DFT results

Calculations on the etch step *GeF + HF(g) → *GeF-F + H (on 1 O) (HF splitting its H-F bond; once the site has reacted with 1 HF) on bare rutile GeO2(110) (1.07 nm² cell) with rev-vdW-DF2//r2SCAN+rVV10 (remark: not checked against measurements; a higher saddle may lie on the way; other bonds change too; sensitive to the slab's thickness) yield an activation barrier relative to the adsorbed reactants of 1.08 eV, a ΔE‡ measured from the separated reactants of 0.32 eV and a ΔE‡_rev of 0.27 eV.

Calculations on the reaction B2H6(g) → BH3* + BH3(g) (dissociative adsorption) at the two atoms of one dimer (bare Ge and bare Ge) on otherwise H-covered Ge(001)-2×1, strained by +1.5% in its plane (2.64 nm² cell) with r2SCAN+rVV10 (remark: this method missed its lab check on barriers; a lower path may exist; no saddle was found) yield an activation barrier relative to the adsorbed state of 1.34 eV and an overall reaction barrier, maximum energy rise from any state to a subsequent state, including product desorption of 1.34 eV.